Calculated properties

- a single B adatom on W(211): RPBE (remark: the same calculation in r2SCAN+rVV10 missed its lab check on barriers; the saddle lies beneath the surface) hopping diffusion barrier in the second easiest direction 1.463 eV
- single Co atom adsorbed on Al(111) with 1/4 of the top-layer Al atoms replaced by Co: RPBE (remark: not checked against measurements; the adatom is metastable, as it's lower once it enters or rearranges the surface; it may sink or react before it hops; the adatom is partly embedded, or the surface buckles under it; probably depends on the cell's size; the clean slab's structure differs between functionals; the added element's arrangement is assumed) hopping diffusion barrier in the second easiest direction 2.590 eV
- single hydrogen adatom on a bare GaN(10-10) surface: r²SCAN+rVV10 (remark: this method missed its lab check on barriers; the saddle lies beneath the surface) hopping diffusion barrier in the second easiest direction 2.290 eV
- single manganese adatom on a bare InP(110) surface: DFT-PBEsol (remark: the same calculation in r2SCAN+rVV10 missed its lab check on barriers; the adatom is metastable, as it's lower once it enters or rearranges the surface; it may sink or react before it hops) hopping diffusion barrier in the second easiest direction 1.270 eV
- a single P adatom on bare InAs(110): DFT-PBEsol (remark: the same calculation in r2SCAN+rVV10 missed its lab check on barriers; the adatom is metastable, as it's lower once it enters or rearranges the surface; it may sink or react before it hops) hopping diffusion barrier in the second easiest direction 0.993 eV